Calculations on LaNi (Cmcm) with DFT (r2SCAN) yield a longest center-to-vertex distance in the La coordination polyhedron of 3.237 angstrom. Calculations on orthorhombic AgPd2La2 (No. 65) (-3% (001) biaxial strain) with DFT (r2SCAN) yield a longest center-to-vertex distance in the La coordination polyhedron of 3.427 angstrom and an out-of-plane strain normal to (001) of 3.026 %.